Task: estimate the r2SCAN meta-GGA result for an O atom (neighbours Ga at 1.80 Å (which has 3 O), Ga at 1.87 Å (4 O), In at 2.37 Å (5 O); 2.24 Å from the defect) at an O vacancy (charge +1; the missing O was bonded to 2 In, 1 Ga and 1 Zn; nearest metals Ga at 1.6 Å, Zn at 2.0 Å, In at 2.1 Å, In at 2.5 Å and Zn at 3.3 Å) in amorphous InGaZnO4 (cooled at 3 K/ps) (remark: not checked against measurements; a learned potential made the glass; this form is never the stable one in HSE06).
Answer: isotropic ¹⁷O hyperfine coupling -37.0 MHz, principal ¹⁷O hyperfine value (smallest in size) -24.7 MHz, principal ¹⁷O hyperfine value (middle in size) -25.1 MHz and principal ¹⁷O hyperfine value (largest in size) -61.0 MHz